According to HSE12s, NiMoV2 (P4/mmm) (at 3 GPa) has a calculated band gap of 0.00 eV.